According to r²SCAN+U, Fe3(PO4)2(OH)3 (Pbcn, no. 60) has an avg. Bader vol. (Fe) of 7.8 Å³, an avg. Bader vol. (H) of 1.8 Å³, an avg. Bader vol. (P) of 2.8 Å³ and an avg. Bader vol. (O) of 13.9 Å³.